[r2SCAN+rVV10] GaN(0001) surface with spectator H adatoms away from the reaction site, reaction GaH(g) + NH2* → NH(GaH2)* (insertion in a surface bond) at a surface Ga atom, 0.75 ML H coverage, H on an adjacent Ga, 1.05 nm² surface cell (remark: the surface rearranged as it relaxed): Bader net atomic charge on the reacting N atom, transition state = -1.37 e, Bader net atomic charge on the reacting H atom, transition state = -0.11 e, Bader net atomic charge on the reacting Ga atom, transition state = 1.21 e
[DD-PBE0] interstitial O in a-InGaZnO4 cooled at a rate of 270 K ps⁻¹, at a site where it rests at charge 0 as a peroxide ion, with O bonded to Ga at 1.84 Å, Zn at 2.01 Å, and O bonded to In at 2.13 Å, Fermi level at the conduction band minimum, against ½O2 (remark: a learned potential made the glass; not checked against measurements, and a related check on crystals missed; a single hole may be bound too weakly; one site in one model; a lower form of another sort isn't counted): E_f (q = -1) = -0.07 eV
[r2SCAN on HSE06 geometries] zinc-blende Si0.5Ge0.5, silicon–germanium divacancy (V_Si–V_Ge), an ordered alloy, charge +1, spin 1/2, about Cs symmetry, nucleus: Si with 4 Ge at 2.40 Å, 11.74 Å from the atom with the most spin (remark: rough, as it's sensitive to the k-mesh; the isotropic part lacks core polarization): ²⁹Si isotropic hf coupling (Axx + Ayy + Azz)/3 = -12.4 MHz, anisotropic part b of the silicon-29 hyperfine interaction (where A∥ = a + 2b) = -1.12 MHz
[ωB97M-V//ωB97X-D3(BJ)] gas-phase dissociation Mn(allyl)2⁻ → Mn(allyl) + allyl⁻ (remark: not checked against measurements; a ground state's spin is unsure): energy change on dissociation at 0 K = 2.38 eV
[r2SCAN ΔSCF on r2SCAN+rVV10 geometries] clean (100) surface of silicon with p(2×2) ordering of buckled dimers, Cl atom (bonded to Hf, and to Si of the surface; one of 2 alike) of intact adsorbed HfCl4, areal coverage of 0.85 per square nanometer (remark: its lab check passed, but had no case like this; at best metastable, as a reacted form is lower): BE(Cl 2p3/2) relative to E_vac of the surface prior to adsorption (single-line experimental calibration) = 204.91 eV
[HSE06 hybrid DFT] ordinary oxygen site in the vicinity of the interface of amorphous Al2O3 on amorphous InGaZnO4, 5.1 Å into the amorphous Al2O3 from interface 2, total charge +1, reaction: O-H → H on another O, sought towards the channel's middle (remark: one path at one site in one model; not checked against measurements): Ea,fwd = 0.21 eV, reverse energy barrier = 1.12 eV, ΔE_rxn = -0.91 eV
[r2SCAN on HSE06 geometries] beta-N4Si3, Si-site Ge (Ge_Si), charge -1, spin 1/2, about Cs symmetry, nucleus: Si with 4 N at 1.65 to 1.74 Å, 3.03 Å from the atom with the most spin, mean of 2 alike (remark: this charge is never the stable one): atomic spin population (Voronoi partitioning) = 0.031 electrons
[RPBE + Boltzmann transport] SrAg2Ge2 in I4/mmm (remark: the same calculation in r2SCAN missed its lab check): ρa(673 K), phonon-limited = 46.8 μΩ cm, phonon-limited electrical resistivity along c at 673 K = 21.8 μΩ cm, directionally averaged electron-phonon resistivity at 673 K = 33.8 μΩ cm
[r2SCAN-D4//ωB97X-D3(BJ)] gaseous RuI3, name: ruthenium triiodide (remark: not checked against measurements; a ground state's spin is unsure): IP_ad = 8.18 eV
[HSE06 ΔSCF on r2SCAN+rVV10 geometries] hydroxylated m-HfO2(-111) slab with 2.3 singly coordinated and 2.3 bridge-bonded OH groups per nm² of surface, surface Hf atom (bonded to 6 O, and to F of the adsorbate; 1.6 Å below the adsorbate-free surface's top heavy atom; one of 2 alike) beside intact adsorbed BF3, areal coverage of 0.76 per square nanometer (remark: its lab check passed, but had no case like this; its calibration, in a metal, may not carry over; less sure for a transition metal in a compound): BE(Hf 4f7/2) relative to E_vac of the surface prior to adsorption (single-line experimental calibration) = 21.77 eV
[ωB97X-D3(BJ)] gaseous SnF4(SMe2), name: (dimethyl sulfide)tetrafluorotin: Sn Hirshfeld charge = 0.76 e, least positive Hirshfeld charge at a single F center = -0.29 e, Hirshfeld charge of the most positive fluorine atom = -0.28 e, Hirshfeld charge on the dimethyl sulfide ligand = 0.38 e
[r2SCAN ΔSCF on HSE06 geometries] SiO2 on 4H-SiC(0001) and (000-1), added C atom (bonded to 2 C at 1.38 to 1.45 Å and 1 Si at 1.86 Å; 2.4 Å into the 4H-SiC from the interface at the C face (000-1) of 4H-SiC) at interstitial C (charge 0; 2.4 Å into the 4H-SiC from the interface at the C face (000-1) of 4H-SiC) in a stack (remark: atoms' shifts narrowly missed their lab check; one small model of the interface): EB(C 1s) − ⟨EB⟩(C 1s inside defect-free 4H-SiC) = 1.09 eV
[rev-vdW-DF2] clean (10-10) facet of AlN, ordered monolayer of the thiol C12H26S (R-SH → RS* + H*, R = dodecyl, H* on a surface anion), 3.24 × 10¹⁴ molecules/cm², 1 per cell: number of gauche defects in the chains = 0 per cell, mean count of surface attachment bonds = 2 per molecule, mean bonding distance between sulfur in the molecule and aluminum in the surface = 2.47 angstrom
[HSE06 hybrid DFT] ordered Hf0.5Zr0.5O2 in Pc, #7, Hf monovacancy (V_Hf), polar orthorhombic phase, Hf and Zr in alternate (001) planes, charge -3, spin 1/2, about C1 symmetry, nucleus: Zr with 7 O at 2.00 to 2.31 Å, 2.14 Å from the atom with the most spin (remark: this charge is never the stable one; the isotropic part is numerically unsure by about 3 MHz; the isotropic part lacks core polarization): A(⁹¹Zr) principal value (smallest in magnitude) = 10.2 MHz, intermediate-magnitude principal value of the ⁹¹Zr hyperfine tensor = 12.3 MHz, zirconium-91 principal hyperfine coupling (largest in magnitude) = 13.7 MHz
[r2SCAN-D4//ωB97X-D3(BJ)] intermediate of the gas-phase oxidative addition RhCp + H2 → RhH2Cp, triplet electronic state, with both the bonds the reaction breaks and those it forms (remark: not checked against measurements): H(298 K) − ΣH(free reactants, 298 K) = -97.3 kJ mol⁻¹
[r2SCAN-D4//ωB97X-D3(BJ)] the gas-phase dissociative ionization e⁻ + SH → S + H⁺ + 2 e⁻ (remark: not checked against measurements): minimum energy thermochemically required for the reaction at 0 K = 17.28 eV
[HSE06 hybrid DFT] alpha-BeO, Be-site Mo (Mo_Be) (remark: a further charge may be stable): minimum stable charge q_min = -4 e
[HISS] threefold-coordinated N with a dangling bond (bonded to three Ga) near the Al₂O₃/GaN(0001) interface, 1.1 Å into the GaN from interface 2, the N face, (000-1), of GaN against Al2O3, total charge 0, reaction: N• + H2 → N-H + H (remark: one path at one site in one model; the released atom ends up bonded, not free; not checked against measurements): final-state energy relative to the isolated neutral dangling bond and gas-phase H2 = -0.11 eV, ΔE of reaction, isolated reactants to isolated products = -0.34 eV
[ωB97X-D3(BJ)] homogeneous gas reaction in which Ni(PF3)3 oxidatively adds HI to afford NiHI(PF3)3 (remark: the path may end in a higher isomer of the product): partial charge on the product's nickel atom (Hirshfeld scheme) = -0.18 e
[RPBE-D3//r2SCAN+rVV10] MoO2Cl2 on an unpassivated rutile TiO2(110) surface, not dissociated, surface concentration 0.87E14 cm-2 (remark: not checked against measurements; depends on the slab's thickness; at best metastable, as a reacted form is lower in r2SCAN+rVV10): adsorption energy, negative when adsorption is favourable = -1.32 eV
[DLPNO-CCSD(T)/CBS//B3LYP-D4 plus ωB97M-V/SMD solvation] the aqueous cleavage of the Si-N bond of Si(NH2)2F-NHSiH3 (a cluster model of silicon nitride) by H3PO4, 3 further explicit waters, etchant at 1 mol/L, associative path (remark: this method missed its lab check; probably overstates the barrier, as another protonated group would leave first; ωB97M-V's Si-N barriers are far below those from measured etch rates): Gibbs energy of activation at 25 °C taken as the largest increase from the reactants or any preceding minimum = 29.1 kJ mol⁻¹, log10(k_Eyring/s⁻¹) per bond at 25 °C with 1 mol/L etchant = 7.7
[ωB97M-V/SMD//B3LYP-D4 with 12 explicit outer waters] aqueous ligand exchange [CrCl(H2O)5]²⁺ + Cl⁻ → [CrCl2(H2O)4]⁺ + H2O (remark: this method missed its lab check; the method's mean absolute error on like measurements is 1.8 log units): log stability constant (log₁₀ K) at 25 °C = -0.7, standard Gibbs free energy of reaction at 25 °C = 3.9 kJ mol⁻¹
[r2SCAN+rVV10] a-In2O3, reaction In-O + HF → In-F + H-O of one molecule with one In-O bond, at one 2.3 Å bond picked as typical, with the attacked In bonded to 7 O, and the leaving O to 4 In at angles of 99°, 107° and 121° to the bond, in the product (remark: a learned potential made the glass; other bonds change too; the molecule falls apart with no barrier): In–O distance for the scissile bond (attacked to departing atom) = 3.70 angstrom, d(In–F) between the attacked atom and the F from the molecule = 2.19 angstrom, distance d(F–H) between the molecule's F and the H being transferred = 1.90 angstrom, internuclear distance r from the migrating H to the leaving-group O = 0.98 angstrom
[ωB97X-D3(BJ)] gaseous InH(NEtMe)⁺, singlet, cation of: (ethylmethylamido)hydridoindium: In Hirshfeld charge = 0.87 e, Hirshfeld (stockholder) charge of the terminal H directly attached to the central In = -0.02 e, sum of Hirshfeld atomic charges over the ethylmethylamido ligand = 0.15 e
[ωB97M-V//ωB97X-D3(BJ)] gaseous butyrolactone, name: γ-butyrolactone: positive-ion energy change on relaxing from the neutral's geometry = -0.31 eV
[HISS] In dangling bond with two P and one O back bonds near the interface between Al2O3 and In-terminated InP(001), 0.4 Å into the InP from interface 1, the upper cation-terminated (001) face of InP against Al2O3, Fermi level at the VBM of InP, against H2 molecules (remark: one site in one model; not checked against measurements): E_f from the H-passivated site, q = 0 = 0.59 eV, E_f from the H-passivated site, q = -1 = 2.31 eV
[HSE06 ΔSCF on r2SCAN geometries] α-quartz O2Si, defect pair of the F interstitial and Si-site Hf (F_i–Hf_Si), charge -1, atom: O with 1 Si at 1.58 Å and 1 Hf at 1.97 Å, 2.0 Å from the defect (remark: such values missed their lab check): ΔEB(O 1s) relative to the perfect crystal = -2.53 eV
[r2SCAN meta-GGA] amorphous In-Ga-Zn oxide (In:Ga:Zn = 2:1:1), In atom (bonded to 6 O at 2.07 to 2.40 Å), defect-free, quenched sample 7 (remark: such values missed their lab check, which had only other elements; a learned potential made the glass): C_Q(¹¹⁵In) = -218 MHz, η (EFG) = 0.64
[LAK + defect scattering theory] Cu in Fm-3m, #225, substitutional Pd (Pd_Cu): residual resistivity per atomic percent in the dilute limit = 0.727 μΩ cm per at.%
[GGA-PBEsol] 4-atom W cluster on the Ru(0001) surface, not reacted with the substrate (remark: the same calculation in r2SCAN+rVV10 missed its lab check): energy of the heaped or upright form less the flat-lying form = 0.65 eV
[RPBE + harmonic transition-state theory on rescaled r2SCAN geometries and vibrations] Al3Sc in Pm-3m, He migration by the interstitial mechanism (remark: not checked against measurements; most of the impurity would be trapped at vacancies, so a measured diffusivity would be lower): log₁₀ D (D in m²/s) at 100 °C = -18.4, log₁₀ D (D in m²/s) at 400 °C = -12.6, log₁₀ D (D in m²/s) at 800 °C = -9.9, activation energy for diffusion from the Arrhenius slope at 400 °C = 0.97 eV, log₁₀ of the diffusivity prefactor in m²/s at 400 °C = -5.3
[HSE06 on r2SCAN geometries] NTi2 in P42/mnm, #136, Co diffusion via vacancies, substitutional on the Ti site, paired with V_Ti (remark: a hybrid on so coarse a k-mesh is unreliable in a metal): μ(Co) in the lowest-energy state = 1.76 Bohr magnetons